Compound & Symmetry & System & Functional & Remark & γ$_{surf}$ [J m-2] \\
\hline
Heusler AlNbRu$_2$(1 1 0) surface & - & 4.4 Å film & PET-OMat-S (machine-learned potential) & - & 2.40 \\
GeSr$_2$(0 1 0) surface & Pnma, no. 62 & 5.1 Å film & CHGNet 0.3.0 (machine-learned potential) & - & 0.23 \\
Sc2GaN3 & Immm & (010) surface, 8.9 Å film & SevenNet-0 (machine-learned potential) & - & 0.96 \\
antiferrodistortive O$_3$SrTi(1 0 0) surface & - & 5.5 Å film & r2SCAN & - & 1.07 \\
HNa(1 1 0) surface & Fm$\bar{3}$m, no. 225 & 10.2 Å film & PBEsol & doubtful: it includes the strain energy of another functional's geometry & 0.50 \\
Cd3SSeTe & Imm2, #44 & (100) facet, slab thickness = 4.4 Å & PBE & - & 0.20 \\
AlBNP(11$\bar{2}$0) surface & R3m, no. 160 & 4.7 Å film & PBEsol & - & 1.72 \\
Ag$_2$BrCl$_4$Cu$_3$(11$\bar{2}$0) surface & R3m, no. 160 & 3.9 Å film & PBE & - & 0.02 \\
ordered Ta$_{0.5}$Nb$_{0.5}$Al$_3$(0 1 0) surface & C2/m, no. 12 & 5.7 Å film & PET-OMat-S (machine-learned potential) & - & 1.94 \\
BInP$_2$(11$\bar{2}$0) surface & P3m1, no. 156 & 3.7 Å film & MACE-MPA-0 (machine-learned potential) & - & 0.12 \\
Cd3S2Se & Imm2 & (010) surface, 12.6 Å film & optB86b-vdW & doubtful: it includes the strain energy of another functional's geometry & 0.53 \\
AgCu$_2$Sn(0 1 0) surface & P2$_1$/m, no. 11 & 4.5 Å film & MACE-MPA-0 (machine-learned potential) & - & 0.65 \\